Rb2AuInBr4 in P2/m, no. 10 was studied in MACE-MPA-0 (machine-learned potential), where its volume per atom equals 42 Å^3/atom.
VW in Pm-3m, no. 221 was studied in GGA-PBEsol, where its volume per atom equals 14 Å^3/atom.
Within DFT-LDA, Ge2BiSbSe6 in R3, no. 146 is found to have a volume per atom of 25 Å^3/atom.
In4N3As in P3m1 was studied in GGA-PBEsol, where its volume per atom equals 18 Å^3/atom.